Computed values

* Si(100)-(2×1), with one OH and one H on each dimer, and every OH on the same side of the row, recoil ejection of Si(OH) from the surface, kick along the outward normal to the group Si(OH) as a whole, which has 3 Si-Si bonds to the surface and whose Si lies 2.04 Å below the highest atom, 1.18 nm² cell at 0 K, one trajectory after a recoil of 8.674 eV: r2SCAN molecular dynamics kinetic energy of the Si(OH) centre-of-mass motion normal to the surface after 101.46 fs 0.98 eV, kinetic energy of the Si(OH) centre-of-mass motion normal to the surface after 127.64 fs 0.70 eV